## ZrRu4Zn2Ge (P4/mmm)
AM05 results
volume: 14.1 Å^3/atom